DFT results

tetragonal SnCs2BrCl5(100) in I4mm (14.8 Å film) was studied in GGA-PBEsol, where its mean nearest-neighbour distance equals 2.717 angstrom, its film thickness t from the outermost nuclear positions equals 14.48 angstrom and its minimum distance between any two atoms equals 2.428 angstrom. monoclinic Al4Ni3(001) in C2/m (4.5 Å film) was studied in GGA-PBEsol, where its mean nearest-neighbour distance equals 2.376 angstrom, its film thickness t from the outermost nuclear positions equals 2.860 angstrom and its minimum distance between any two atoms equals 2.367 angstrom. Within PBE+D3(BJ), a 2D form of monoclinic Mo5Se7Te3 in Cm (1 layer) is found to have a mean nearest-neighbour distance of 2.565 angstrom, a z_max − z_min of the atomic positions of 3.601 angstrom, an a-axis lattice constant of 3.344 angstrom and a unit cell dimension b of 28.89 angstrom. A sheet of MoVS4 in Pmmn (2 layers) was studied in PBE+D3(BJ), where its mean nearest-neighbour distance equals 2.352 angstrom, its z_max − z_min of the atomic positions equals 8.973 angstrom and its average interlayer spacing equals 5.902 angstrom. Within GGA-PBEsol, vacancy-ordered double perovskite Cs2TeCl6(111) (12.1 Å film) is found to have a mean nearest-neighbour distance of 2.780 angstrom, a film thickness t from the outermost nuclear positions of 8.947 angstrom and a minimum distance between any two atoms of 2.535 angstrom. Within GGA-PBE, tetragonal ScYN2(110) in P4/mmm (7.1 Å film) is found to have a mean nearest-neighbour distance of 2.276 angstrom, a film thickness t from the outermost nuclear positions of 4.779 angstrom and a minimum distance between any two atoms of 2.187 angstrom. Within GGA-PBE, the (11-20) surface of AgAl in P-6m2 (5.9 Å film) is found to have a mean nearest-neighbour distance of 2.674 angstrom, a film thickness t from the outermost nuclear positions of 4.178 angstrom and a minimum distance between any two atoms of 2.670 angstrom. CdSb-type ZnAs(001) (3.8 Å film) was studied in GGA-PBE, where its mean nearest-neighbour distance equals 2.387 angstrom, its film thickness t from the outermost nuclear positions equals 1.973 angstrom and its minimum distance between any two atoms equals 2.387 angstrom. Within GGA-PBEsol, a slab model of the (11-20) surface of Cd2PCl (about 9 Å thick (on the ordered crystal's own axes), with Bi for the outermost P) is found to have a mean nearest-neighbour distance of 2.549 angstrom, a z_max − z_min of the atomic positions of 8.241 angstrom and a first-neighbor distance from a substitutional site to the film's host atoms of 2.735 angstrom. L12 Ir3Hf(111) (6.8 Å film) was studied in GGA-PBEsol, where its mean nearest-neighbour distance equals 2.715 angstrom, its film thickness t from the outermost nuclear positions equals 4.473 angstrom and its minimum distance between any two atoms equals 2.705 angstrom. Within GGA-PBE, the (11-20) surface of YCd2 in P6/mmm (9.9 Å film) is found to have a mean nearest-neighbour distance of 3.034 angstrom, a film thickness t from the outermost nuclear positions of 7.788 angstrom and a minimum distance between any two atoms of 2.814 angstrom. Within GGA-PBE, a (110) film of CeS (about 10 Å thick, with Mn for the outermost Ce) (remark: doubtful) is found to have a mean nearest-neighbour distance of 2.566 angstrom, a z_max − z_min of the atomic positions of 7.875 angstrom and a first-neighbor distance from a substitutional site to the film's host atoms of 2.304 angstrom.